DFT-LDA predicts that Ga2Al4Sb3As3 in Cm (remark: doubtful: the gap is so narrow that the bands may be crossed or inverted) has a calculated direct band gap of 0.028 eV.